{"formula": "amorphous oxide with a metal composition of In:Ga:Zn = 2:1:2", "case": "O atom (bonded to 2 In and 1 Zn at 1.92 to 2.13 Å), defect-free, melt-quenched sample 6", "xc": "r²SCAN with semicore states", "remark": "such values missed their lab check; a learned potential made the glass", "C_Q(¹⁷O) [MHz]": 2.85}
{"formula": "AlN(11-20) (clean surface)", "case": "reaction Si2H6(g) → SiH3* + SiH3* (dissociative adsorption; SiH3 goes to the N atom and SiH3 to the Al atom) at two bonded surface atoms (bare Al and bare N), 1.07 nm² supercell", "xc": "r²SCAN+rVV10", "remark": "its k-points omit Γ, so the gap may be too wide", "calculated HOMO–LUMO gap of the thin slab before reaction (including surface states) [eV]": 4.03, "calculated thin-slab Eg at the TS including surface states [eV]": 3.12, "calculated post-reaction bandgap of the thin slab with surface states included and the products still adsorbed [eV]": 3.19}
{"formula": "bare Rh(111)", "case": "ordered monolayer of the thiol C7H8S (R-SH → RS* + ½ H2, R = benzyl), 3.22 molecules per nm², 1 per cell", "xc": "r²SCAN+rVV10 on rev-vdW-DF2 geometries", "remark": "this kind of calculation missed its lab check; such changes were mostly too negative", "work function change upon coating [eV]": -1.34}
{"formula": "2×1-reconstructed (100) face of silicon with each row consisting of identically oriented NH2–Si–Si–H dimers", "case": "band of the N-C stretch of CH2 bonded to C and N (mixed with the C-C stretch of CH3 bonded to C; wag of NH2 bonded to Hf and Si; the lower in wavenumber of 2 such; one mode per cell) at the reacting site after the step N-H* + Hf(NEtMe)4 → N-Hf(NEtMe)3* + HNEtMe, cell area 1.2 nm²", "xc": "PBEsol", "remark": "the product may have lower forms", "mean length of the bonds involved in the stretch [Å]": 1.452}
{"formula": "NH3(ads) on C6H6-precovered Mo(321) with a C6H6 areal density of 1.2 × 10^14 cm⁻²", "case": "surface cell area 1.67 nm²", "xc": "RPBE//rev-vdW-DF2", "remark": "the same calculation in rev-vdW-DF2 missed its lab check on clean surfaces", "ΔE_ads (negative for stable adsorption) [eV]": -0.61}
{"formula": "monoclinic hafnia", "sg": "P2_1/c", "case": "(Sn_Hf + W_Hf) complex, most stable configuration of each charge state", "xc": "DD-r²SCAN", "remark": "the supercell may bias an open shell's anisotropy; not checked against measurements", "lowest principal elastic dipole moment at charge 0 (positive sign: defect expands the lattice) [eV]": -7.1, "middle principal value of the elastic dipole tensor Pij at q = 0 (positive = expands the crystal) [eV]": -3.3, "largest principal value of the elastic dipole tensor in charge state 0 (positive for lattice expansion) [eV]": -2.4}
{"formula": "amorphous In-Ga-Zn oxide (In:Ga:Zn = 3:2:1)", "case": "O atom (bonded to 2 In and 1 Ga at 1.82 to 2.36 Å), defect-free, quenched sample 7", "xc": "LAK on r²SCAN geometries", "remark": "such values missed their lab check; a learned potential made the glass", "C_Q(¹⁷O) [MHz]": 5.59}
{"formula": "trinickel silicide", "sg": "Pm-3m", "case": "Nb diffusing by the vacancy mechanism, substituting for Ni, as a complex with a vacant Ni site", "xc": "optB86b-vdW on r²SCAN geometries", "remark": "not checked against measurements", "solute–vacancy binding enthalpy at 0 K (positive when the pair is bound) [eV]": 0.36}
{"formula": "amorphous InZnO_x (In/Zn = 1/1)", "case": "O atom (neighbours Zn at 1.93 Å (which has 4 O), In at 2.16 Å (6 O), In at 2.21 Å (5 O), In at 2.23 Å (5 O); 2.73 Å from the defect) at an O vacancy holding one H (charge +1; as H on metal; the missing O was bonded to 2 In and 2 Zn; nearest metals Zn at 1.9 Å, In at 2.1 Å, Zn at 2.6 Å, In at 3.0 Å and In at 3.6 Å)", "xc": "HSE06 on r²SCAN geometries", "remark": "such values missed their lab check; a learned potential made the glass", "C_Q(¹⁷O) [MHz]": -1.55, "η (EFG)": 0.70}
{"formula": "MgZnO2", "sg": "Pmc21", "case": "Bi on Zn's site, an ordered alloy", "xc": "r²SCAN with HSE06 band edges", "remark": "a further charge may be stable; a charge may not be stable", "highest stable charge state [e]": 3}
{"formula": "single Cl atom adsorbed on Fe(100)", "xc": "RPBE", "remark": "not checked against measurements", "adsorption energy relative to the free atom (negative = bound) [eV]": -3.682}
{"formula": "isolated Zn adatom at the A step of stepped Pd(111) (square microfacet)", "xc": "transition-state theory on PBEsol", "remark": "the same calculation in r2SCAN+rVV10 missed its lab check on barriers; the prefactor is assumed, and may be tenfold off", "step-down rate per path via exchange with a step-edge atom at 25 °C [s⁻¹]": 120000, "step-down rate per path via exchange with a step-edge atom at 100 °C [s⁻¹]": 3.4e+06, "step-down rate per path via exchange with a step-edge atom at 250 °C [s⁻¹]": 1.6e+08, "step-down rate per path via exchange with a step-edge atom at 400 °C [s⁻¹]": 1.3e+09}
{"formula": "the reaction CO* → C* + O* on Ru(0001) precovered with 11.8 F per nm²", "case": "1.02 nm² cell", "xc": "r²SCAN+rVV10//rev-vdW-DF2", "remark": "not checked against measurements", "reaction energy with each species adsorbed separately [eV]": 1.62}
{"formula": "1T-HfS2", "sg": "P-3m1", "case": "interstitial K, with the pure elements as reservoirs", "xc": "rev-vdW-DF2 with HSE06 band edges", "remark": "a lower state may be missing; not converged with the cell's size; not checked against measurements", "formation energy with the Fermi level at midgap [eV]": -0.99, "favored charge state for the Fermi level at the gap center [e]": 1}
{"formula": "zinc-blende indium arsenide", "sg": "F-43m", "case": "Al_i, defects of charge +3, ignoring scattering from mobile carriers", "xc": "PBEsol (partly with r²SCAN force constants) + T-matrix and Boltzmann transport", "remark": "the same calculation in r2SCAN missed its lab check on dopants that give free carriers; the defect's scattering is probably a little low; the host's gap nearly or wholly closes in this functional", "κL at room temperature with 1 × 10¹⁷ defects/cm³ [W/(m K)]": 20.8, "lattice thermal conductivity (LTC) with 1 × 10^18 defects/cm^3 at room temperature [W/(m K)]": 20.4, "phononic thermal conductivity at room temperature with 1 × 10¹⁹ defects per cubic centimetre [W/(m K)]": 18.1, "lattice heat conductivity for 1 × 10²⁰ defects per cubic centimetre at room temperature [W/(m K)]": 11.6, "κ_lat(300 K) at a defect concentration of 1×10²¹ cm⁻³ [W/(m K)]": 5.81}
{"formula": "hydroxylated (101) face of α-cristobalite SiO2 with 4.9 OH nm⁻² present as single silanols", "case": "band of the Si-O stretch of OH bonded to Si (2 modes per cell) at the reacting site before the step O-Ru(C5H5)* + H2O + H2O → O-Ru(OH)* + CpH + H2O (earlier: RuCp2 binds at O-H and loses Cp as CpH), cell area 1.6 nm²", "xc": "PBEsol", "remark": "such values missed their lab check in r2SCAN+rVV10", "intensity-weighted average harmonic wavenumber [cm⁻¹]": 900}